Simulation summary

DFT (r2SCAN) run on Ca4Ir4SO13 (space group P1, no. 1), middle pair finished: closest separation of the S atom pair = 2.093 angstrom